Calculated properties

Formula, Functional, Remark, Atomic adsorption energy with respect to the isolated atom (negative means binding) [eV]
isolated H adatom on the bare InAs(110) surface, r2SCAN+rVV10, not checked against measurements, -1.808
Co on Cu(100)-supported pseudomorphic bilayer Ni (one adatom), r2SCAN+rVV10, this method missed its lab check on metal adatoms; the added element's arrangement is assumed, -4.270
single Zr adatom on the Pd(111) surface, DFT (PBEsol), the same calculation in r2SCAN+rVV10 missed its lab check on metal adatoms, -8.151
individual Ta adatom on Mo(110) at +3% (tensile) in-plane biaxial strain, RPBE, the same calculation in r2SCAN+rVV10 missed its lab check on metal adatoms, -6.494
single Sb adatom on the Os(0001) surface, RPBE, not checked against measurements, -4.034
single Co adatom on the Ta(110) surface whose outermost layer is one-quarter Mg, DFT (PBEsol), the same calculation in r2SCAN+rVV10 missed its lab check on metal adatoms; functionals disagree on its spin; the added element's arrangement is assumed, -5.681